When orthorhombic MgCd3In2Bi2 [Fmmm] is calculated with r²SCAN, the mean interatomic distance between cadmium and its 12 nearest neighbouring atoms is 3.354 Å.

When orthorhombic V3Pd6ZnCd2 [Cmmm] is calculated with r²SCAN (remark: doubtful: the cells may be in different spin or electronic states, so their differences needn't come from the stated change), the mean interatomic distance between cadmium and its 12 nearest neighbouring atoms is 2.839 Å.

When Mg3ZnCd2Cl6 [C2/m] is calculated with HSE, the mean interatomic distance between cadmium and its 12 nearest neighbouring atoms is 4.038 Å and the mean interatomic distance between zinc and its 12 nearest neighbouring atoms is 4.038 Å.